Calculated properties

Within HSE06 + spin-orbit coupling, conduction electrons in N2OZr2 (P1) is found to have a thermoelectric power (TEP) at 900 K with doping of 1e+18 per cubic centimetre of -578 μV K⁻¹, a thermoelectric power (TEP) at 900 K with doping of 1e+19 per cubic centimetre of -380 μV K⁻¹, a thermoelectric power (TEP) at 900 K with doping of 1e+20 per cubic centimetre of -192 μV K⁻¹ and a thermoelectric power (TEP) at 900 K with doping of 1e+21 per cubic centimetre of -48 μV K⁻¹. Conduction electrons in hexagonal F3RbZn was studied in HSE06 + spin-orbit coupling, where its thermoelectric power (TEP) at 900 K with doping of 1e+18 per cubic centimetre equals -537 μV K⁻¹, its thermoelectric power (TEP) at 900 K with doping of 1e+19 per cubic centimetre equals -341 μV K⁻¹ and its thermoelectric power (TEP) at 900 K with doping of 1e+20 per cubic centimetre equals -160 μV K⁻¹. Holes in the valence band of olivine-type GeLiO4Sc was studied in HSE06 + spin-orbit coupling, where its thermoelectric power (TEP) at 900 K with doping of 1e+18 per cubic centimetre equals 812 μV K⁻¹, its thermoelectric power (TEP) at 900 K with doping of 1e+19 per cubic centimetre equals 614 μV K⁻¹, its thermoelectric power (TEP) at 900 K with doping of 1e+20 per cubic centimetre equals 416 μV K⁻¹ and its thermoelectric power (TEP) at 900 K with doping of 1e+21 per cubic centimetre equals 220 μV K⁻¹. Electrons in half-Heusler LiInGe (F-43m) was studied in r2SCAN + spin-orbit coupling (remark: The undoped crystal's own electrons and holes change the coefficient by 10 μV/K or more up to 10¹⁹ per cm³ at 600 K and up to 10²⁰ at 900 K, and the second set's often at heavier doping and lower temperature too. Those values hang on the gap, and on giving electrons and holes the same relaxation time. r2SCAN can close a real gap), where its thermoelectric power (TEP) at 900 K with doping of 1e+18 per cubic centimetre equals -68 μV K⁻¹, its thermoelectric power (TEP) at 900 K with doping of 1e+19 per cubic centimetre equals -132 μV K⁻¹, its thermoelectric power (TEP) at 900 K with doping of 1e+20 per cubic centimetre equals -235 μV K⁻¹ and its thermoelectric power (TEP) at 900 K with doping of 1e+21 per cubic centimetre equals -110 μV K⁻¹.